Calculated properties

atomic H adsorbed on Mo(110) precovered with 9.1 H per nm², 1.75 nm² cell
functional: r2SCAN+rVV10//rev-vdW-DF2
remark: the same calculation in rev-vdW-DF2 missed its lab check on clean surfaces; the clean surface's cell may differ in width
coverage-induced change in adsorption energy from the clean surface (positive if weaker): -0.06 eV

Ru(chd) adsorbed on Ru(0001) precovered with 1.9 C6H6 per nm², 1.59 nm² cell, chd: 1,3-cyclohexadiene
functional: r2SCAN+rVV10//rev-vdW-DF2
remark: the same calculation in rev-vdW-DF2 missed its lab check on clean surfaces; the clean surface's cell may differ in width
coverage-induced change in adsorption energy from the clean surface (positive if weaker): 0.47 eV

CH3CHOH adsorbed on Rh(111) with a precoverage of 9.9 CO nm⁻², 1.01 nm² cell
functional: optB88-vdW//rev-vdW-DF2
remark: the same calculation in rev-vdW-DF2 missed its lab check on clean surfaces; includes a transfer of charge that depends on the cell, and is probably overstated; it binds differently on the clean surface
coverage-induced change in adsorption energy from the clean surface (positive if weaker): -0.09 eV